DFT (PBEsol) run on Sr4BiSbBr2 in P21/m finished: energy of formation = -1.5 eV per atom
DFT (PBEsol) run on Sr2Ag2NiO2Se2 in I4/mmm, neutral Ag vacancy, 36-atom cell finished: mean outward shift of the defect site's first shell of neighbours = -0.111 Å, largest shift of a host atom = 0.194 Å
MACE-MPA-0 (machine-learned potential) run on ordered ZnS0.75Te0.25 in R3m, neutral Va_Zn defect (site 4 of 4), 32-atom cell, from the pure elements finished: defect formation energy = 2.6 eV
PBEsol+D3(BJ) run on LaSbP2(010) surface in Cm, 7.9 Å film finished: ionization potential = 4.5 eV
DFT (r2SCAN) run on RuPt5Pd4 in P4/mmm finished: energy of formation = 0.0 eV per atom
SOGGA11 run on Hf2NbAl in Cmcm, neutral Nb_Hf defect, 32-atom cell, from the pure elements (remark: doubtful: it includes the strain energy of another functional's geometry) finished: defect formation energy = 0.0 eV
hybrid DFT (HSE06) run on LaRuCoB2 in I-4m2, neutral B_Ru defect, 25-atom cell finished: density of states within about 0.4 eV of the Fermi level = 0.285 states/eV per atom
DFT (PBEsol) run on PdPtNi2Ge2 in P4mm, Cu substituting for Pd, 1 in 4 finished: substitution energy = 1.3 eV